| Crystal | Space group | Theory | Remark | Enthalpy of formation [eV atom⁻¹] |
|---|---|---|---|---|
| PdMoWSi₃ | Amm2 | TPSS | doubtful: it includes the strain energy of another functional's geometry | -0.1 |
| ReNbW₂S₈ | P3m1 | SevenNet-l3i5 (machine-learned potential) | doubtful: it includes the strain energy of another functional's geometry | -0.7 |
| Na3In2CoO6 | C2/m | GGA-PBEsol | - | -1.6 |
| PbSi₃C₃Sn | P3m1 | SevenNet-l3i5 (machine-learned potential) | doubtful: it relaxed to a cell whose proportions differ from the given one's by over 8% | 0.4 |
| CoAg2 | P-3m1 | SevenNet-0 (machine-learned potential) | not the ground state | 0.3 |
| PbInO₂ | P4/mmm | GGA-PBEsol | - | -0.9 |
| ReRu | R-3m | GGA-PBEsol | - | 0.1 |
| MnTiCa₂O₆ | Fm3̄m | r²SCAN | not the ground state; doubtful: it includes the strain energy of another functional's geometry | -3.0 |
| MnPr₂Ge₂ | P4/mbm | GGA-PBE | - | -0.5 |
| ScCuPCl | R3m | PET-OMat-S (machine-learned potential) | doubtful: it includes the strain energy of another functional's geometry | -0.8 |
| Ni₂CoSi₆ | I4/mmm | revPBE | - | -0.4 |
| LiV3Fe2O8 | R3m | PBE+U | - | -2.2 |
| GeSb2SeTe3 | Imm2 | DFT-LDA | - | 0.0 |
| W₂VTa | Pmmm | WC | - | -0.1 |
| AlGa₃In₂N₆ | Cm | MACE-MPA-0 (machine-learned potential) | - | -0.4 |
| ordered Na₃Ga₀.₅Al₀.₅F₆ | R3̄m | GGA-PBEsol | - | -2.9 |